compound & space group & case & method & quadrupole coupling eQVzz/h of ⁷³Ge [MHz] & net spin on the atom (in its Voronoi cell) [electrons] \\
\hline
rutile germanium(IV) oxide & P4$_{2}$/mnm & vacancy on the Ge sublattice neighboring a H interstitial defect, charge -2, spin 1/2, about Cs symmetry, nucleus: Ge with 6 O at 1.77 to 1.96 Å, 4.34 Å from the atom with the most spin & DD-PBE0 on HSE06 geometries & 20.4 & -0.001 \\
alpha-quartz silicon(IV) oxide & P3$_{2}$21 & Ge at the Si position neighboring an O interstitial, charge +1, spin 1/2, about C1 symmetry, nucleus: Ge with 4 O at 1.69 to 1.93 Å, part of the defect, 1.93 Å from the atom with the most spin & DD-PBE0 on HSE06 geometries & -98.1 & -0.003 \\
beta-Si3N4 & P63/m & Ge on Si's site next to a vacancy of Si, charge -1, spin 1/2, about C1 symmetry, nucleus: Ge with 4 N at 1.80 to 1.87 Å, part of the defect, 3.73 Å from the atom with the most spin & DD-PBE0 on HSE06 geometries & -42.9 & 0.000 \\